Crystal & Symmetry & Case & Method & Work function [eV] \\
\hline
HfTi4C2N3 & C2/m & (001)-oriented surface, 9.7 Å thick & r2SCAN & 3.71 \\